{"compound": "gaseous MnCp(CO)2(NH3)", "system": "name: amminedicarbonyl(cyclopentadienyl)manganese", "method": "binary-encounter-Bethe (BEB) theory on Hartree-Fock orbitals with an ωB97M-V threshold", "remark": "not checked against measurements", "total ionization cross section at an incident electron energy of 8 eV [Å²]": 0.209, "total ionization cross section at an incident electron energy of 10 eV [Å²]": 0.902, "total ionization cross section at an incident electron energy of 12 eV [Å²]": 1.87, "total ionization cross section at an incident electron energy of 15 eV [Å²]": 3.35, "total ionization cross section at an incident electron energy of 20 eV [Å²]": 7.14, "total ionization cross section at an incident electron energy of 30 eV [Å²]": 14.0}
{"compound": "gaseous Si(NHtBu)", "system": "name: (tert-butylamido)silicon", "method": "binary-encounter-Bethe (BEB) theory on G0W0 levels//ωB97X-D3(BJ)", "remark": "not checked against measurements", "total ionization cross section at an incident electron energy of 8 eV [Å²]": 0.417, "total ionization cross section at an incident electron energy of 10 eV [Å²]": 0.971, "total ionization cross section at an incident electron energy of 12 eV [Å²]": 1.89, "total ionization cross section at an incident electron energy of 15 eV [Å²]": 3.84, "total ionization cross section at an incident electron energy of 20 eV [Å²]": 7.89, "total ionization cross section at an incident electron energy of 30 eV [Å²]": 13.4}
{"compound": "gaseous CuCp2", "system": "name: bis(cyclopentadienyl)copper", "method": "binary-encounter-Bethe (BEB) theory on G0W0 levels//ωB97X-D3(BJ)", "remark": "not checked against measurements", "total ionization cross section at an incident electron energy of 8 eV [Å²]": 0.161, "total ionization cross section at an incident electron energy of 10 eV [Å²]": 1.14, "total ionization cross section at an incident electron energy of 12 eV [Å²]": 2.51, "total ionization cross section at an incident electron energy of 15 eV [Å²]": 5.46, "total ionization cross section at an incident electron energy of 20 eV [Å²]": 11.0, "total ionization cross section at an incident electron energy of 30 eV [Å²]": 19.2}
{"compound": "gaseous RuH(CO)4", "system": "name: tetracarbonylhydridoruthenium", "method": "binary-encounter-Bethe (BEB) theory on G0W0 levels//ωB97X-D3(BJ)", "remark": "not checked against measurements", "total ionization cross section at an incident electron energy of 8 eV [Å²]": 0.0322, "total ionization cross section at an incident electron energy of 10 eV [Å²]": 0.243, "total ionization cross section at an incident electron energy of 12 eV [Å²]": 1.02, "total ionization cross section at an incident electron energy of 15 eV [Å²]": 2.31, "total ionization cross section at an incident electron energy of 20 eV [Å²]": 5.43, "total ionization cross section at an incident electron energy of 30 eV [Å²]": 11.0}
{"compound": "gaseous Ta(NEt2)", "system": "name: (diethylamido)tantalum", "method": "binary-encounter-Bethe (BEB) theory on G0W0 levels//ωB97X-D3(BJ)", "remark": "not checked against measurements", "total ionization cross section at an incident electron energy of 8 eV [Å²]": 1.21, "total ionization cross section at an incident electron energy of 10 eV [Å²]": 2.96, "total ionization cross section at an incident electron energy of 12 eV [Å²]": 4.58, "total ionization cross section at an incident electron energy of 15 eV [Å²]": 7.21, "total ionization cross section at an incident electron energy of 20 eV [Å²]": 11.8, "total ionization cross section at an incident electron energy of 30 eV [Å²]": 17.7}
{"compound": "gaseous Mo(dmae)", "system": "name: (2-dimethylaminoethoxo)molybdenum", "method": "binary-encounter-Bethe (BEB) theory on G0W0 levels//ωB97X-D3(BJ)", "remark": "not checked against measurements", "total ionization cross section at an incident electron energy of 8 eV [Å²]": 0.826, "total ionization cross section at an incident electron energy of 10 eV [Å²]": 2.09, "total ionization cross section at an incident electron energy of 12 eV [Å²]": 3.65, "total ionization cross section at an incident electron energy of 15 eV [Å²]": 6.08, "total ionization cross section at an incident electron energy of 20 eV [Å²]": 10.7, "total ionization cross section at an incident electron energy of 30 eV [Å²]": 17.1}
{"compound": "gaseous SnMe3(Me-amd)", "system": "name: (N,N'-dimethylacetamidinato)trimethyltin", "method": "binary-encounter-Bethe (BEB) theory on G0W0 levels//ωB97X-D3(BJ)", "remark": "not checked against measurements", "total ionization cross section at an incident electron energy of 8 eV [Å²]": 0.0317, "total ionization cross section at an incident electron energy of 10 eV [Å²]": 0.597, "total ionization cross section at an incident electron energy of 12 eV [Å²]": 1.97, "total ionization cross section at an incident electron energy of 15 eV [Å²]": 5.03, "total ionization cross section at an incident electron energy of 20 eV [Å²]": 12.0, "total ionization cross section at an incident electron energy of 30 eV [Å²]": 21.8}
{"compound": "gaseous IrCp(thf)", "system": "name: (cyclopentadienyl)(tetrahydrofuran)iridium", "method": "binary-encounter-Bethe (BEB) theory on G0W0 levels//ωB97X-D3(BJ)", "remark": "not checked against measurements; a ground state's spin is unsure", "total ionization cross section at an incident electron energy of 8 eV [Å²]": 1.80, "total ionization cross section at an incident electron energy of 10 eV [Å²]": 4.08, "total ionization cross section at an incident electron energy of 12 eV [Å²]": 6.41, "total ionization cross section at an incident electron energy of 15 eV [Å²]": 10.5, "total ionization cross section at an incident electron energy of 20 eV [Å²]": 17.7, "total ionization cross section at an incident electron energy of 30 eV [Å²]": 27.7}
{"compound": "gaseous AlMe(SiMe3)", "system": "name: methyl(trimethylsilyl)aluminium", "method": "binary-encounter-Bethe (BEB) theory on G0W0 levels//ωB97X-D3(BJ)", "remark": "not checked against measurements", "total ionization cross section at an incident electron energy of 8 eV [Å²]": 0.329, "total ionization cross section at an incident electron energy of 10 eV [Å²]": 1.08, "total ionization cross section at an incident electron energy of 12 eV [Å²]": 2.20, "total ionization cross section at an incident electron energy of 15 eV [Å²]": 4.73, "total ionization cross section at an incident electron energy of 20 eV [Å²]": 9.90, "total ionization cross section at an incident electron energy of 30 eV [Å²]": 16.4}
{"compound": "gaseous Ir(NH3)", "system": "name: ammineiridium", "method": "binary-encounter-Bethe (BEB) theory on G0W0 levels//ωB97X-D3(BJ)", "remark": "not checked against measurements", "total ionization cross section at an incident electron energy of 8 eV [Å²]": 1.01, "total ionization cross section at an incident electron energy of 10 eV [Å²]": 3.08, "total ionization cross section at an incident electron energy of 12 eV [Å²]": 4.85, "total ionization cross section at an incident electron energy of 15 eV [Å²]": 6.94, "total ionization cross section at an incident electron energy of 20 eV [Å²]": 9.53, "total ionization cross section at an incident electron energy of 30 eV [Å²]": 12.5}
{"compound": "gaseous Mo(OH)4", "system": "name: tetrahydroxomolybdenum", "method": "binary-encounter-Bethe (BEB) theory on G0W0 levels//ωB97X-D3(BJ)", "remark": "not checked against measurements", "total ionization cross section at an incident electron energy of 8 eV [Å²]": 0.00147, "total ionization cross section at an incident electron energy of 10 eV [Å²]": 0.229, "total ionization cross section at an incident electron energy of 12 eV [Å²]": 0.540, "total ionization cross section at an incident electron energy of 15 eV [Å²]": 1.93, "total ionization cross section at an incident electron energy of 20 eV [Å²]": 4.68, "total ionization cross section at an incident electron energy of 30 eV [Å²]": 8.63}
{"compound": "gaseous Mo(NtBu)2(NMe2)2", "system": "name: bis(tert-butylimido)bis(dimethylamido)molybdenum", "method": "binary-encounter-Bethe (BEB) theory on G0W0 levels//ωB97X-D3(BJ)", "remark": "not checked against measurements", "total ionization cross section at an incident electron energy of 8 eV [Å²]": 0.164, "total ionization cross section at an incident electron energy of 10 eV [Å²]": 1.40, "total ionization cross section at an incident electron energy of 12 eV [Å²]": 3.31, "total ionization cross section at an incident electron energy of 15 eV [Å²]": 8.66, "total ionization cross section at an incident electron energy of 20 eV [Å²]": 20.5, "total ionization cross section at an incident electron energy of 30 eV [Å²]": 37.0}